[ωB97X-D3(BJ)] gas-phase GeH4 activation by RhCl(CO)2 through oxidative addition to yield RhH(GeH3)Cl(CO)2: Hirshfeld partial charge on Rh in the reaction product = 0.18 e
[PBEsol] Cu/TaN/Cu via interface, fcc Cu(111) on both sides, with 7 atomic planes of N-terminated rock-salt TaN(111), stack listed bottom to top, 13:9:13 surface unit cells, maximum strain 1.5%, twist between close-packed rows of successive crystals 14° then 14°, leads aligned (remark: the same calculation in r2SCAN missed its lab check; an idealized interface; a layer is distorted or partly rebuilt; counted to the lower form of the bare face): work of adhesion of the interface between the lower Cu and the TaN layer = 1.23 J m-2, work of adhesion between the TaN and the upper Cu = 1.25 J m-2
[r²SCAN on HSE06 geometries] 4H-SiC (P63mc, No. 186), defect pair of magnesium substituting for silicon and phosphorus substituting for carbon, 4H polytype, charge 0, spin 1/2, on the quasi-cubic site of C and the quasi-cubic site of Si, about Cs symmetry, nucleus: Mg with 4 C at 2.03 to 2.53 Å and 1 P at 2.34 Å, part of the defect, 2.13 Å from the atom with the most spin: ²⁵Mg NQCC = -16.1 MHz, integrated spin magnetization in the atom's Voronoi volume = 0.048 electrons
[r²SCAN+rVV10] a-ZrSiO4, reaction Si-O + NH3 → Si-NH2 + H-O of one molecule with one Si-O bond, TS, typical Si–O bond of 1.64 Å, attacked Si: 4 O, leaving O: 1 Si, 2 Zr at 113°, 132° to the bond (remark: a learned potential made the glass; other bonds change too): attacked-Si Bader charge = 3.20 e, QTAIM charge of the leaving O atom = -1.48 e, net Bader charge on the reacting molecule's N = -1.44 e, net Bader charge on the transferring H = 0.64 e
[RPBE at r²SCAN's lattice] HfO2 (Pca21), Mg on Hf's site next to Si on Hf's site, charge -2, C1 symmetry, local vibrational mode: the highest of 2, mainly a stretch of O-Si (remark: its lab check passed, but had no case like this; the structure may be metastable in r2SCAN): ν_harm = 815 cm⁻¹
[ωB97M-V//ωB97X-D3(BJ)] gaseous As(NEtMe)2(OH), name: bis(ethylmethylamino)(hydroxy)arsine (remark: not checked against measurements): vertical ionisation energy (VIE) = 7.97 eV, adiabatic ionization potential = 7.33 eV
[LAK on r²SCAN geometries] amorphous mixed oxide of indium, gallium and zinc in the atomic proportions 2:1:3, Ga atom (bonded to 5 O; 2.66 Å from the defect) at an O vacancy with one H 3.6 Å away (charge -1; as H on metal; the missing O was bonded to 1 In, 2 Ga and 1 Zn; the metals nearest to the vacant site are Ga at 1.3 Å, In at 1.7 Å, Zn at 2.7 Å, Ga at 3.1 Å and Zn at 3.3 Å) (remark: such values missed their lab check; a learned potential made the glass; metals trap two of the electrons, and in HSE06 such forms are almost never as stable as charge +1): ⁷¹Ga quadrupole coupling C_Q (eQV_zz/h) = 25.3 MHz
[PBEsol] Q³ α-cristobalite SiO2(101) surface (4.9 SiOH nm⁻²), band of the Si-O stretch of OH bonded to Si (mixed with the motion of the slab's own bonds; bend of OH bonded to Si; 2 modes per cell) at the reacting site before the step O-SiMe3* + MgCp2 → O-Mg(C5H5)* + Si(C5H5)Me3 (earlier: SiMe3(NMe2) binds at O-H and loses NMe2 as HNMe2), simulation cell of 1.6 nm²: mean length of the bonds involved in the stretch = 1.634 Å